Computed values

Au2AsS2 (space group P-1, #2)
functional: r2SCAN+rVV10
mean atomic volume: 24.0 Å³ per atom

NaScSe2 (space group Cmmm)
functional: r2SCAN
mean atomic volume: 22.7 Å³ per atom

LiNiH3 (space group Pm-3m)
functional: r2SCAN
mean atomic volume: 6.7 Å³ per atom

Ca2GeSiN4 (space group Cm, #8)
functional: r2SCANh
mean atomic volume: 12.5 Å³ per atom

Ra2AcBiO6 (space group R-3, #148)
functional: r2SCAN
mean atomic volume: 18.3 Å³ per atom

KScSe2 (space group R-3m, #166)
functional: PBE
mean atomic volume: 26.5 Å³ per atom

TiOs3SiB (space group P-62m)
functional: r2SCAN
mean atomic volume: 12.5 Å³ per atom

CsCu3S2 (space group P-3m1, #164)
functional: PBE
mean atomic volume: 28.6 Å³ per atom